First-principles data

| Compound | Symmetry | Case | Theory | Result |
|---|---|---|---|---|
| AgCu | R3̄m | -0.75% uniaxial strain parallel to [0001] | MEAM (force field) | energy relative to the unstrained cell 0.375 meV/atom; uniaxial stress, positive in tension -1.088 GPa |
| Ti2GeN | P63/mmc | +4.5% shear strain between [0001] and [1-100] | SevenNet-l3i5 (machine-learned potential) | energy relative to the unstrained cell 5.298 meV/atom; shear stress 2.909 GPa |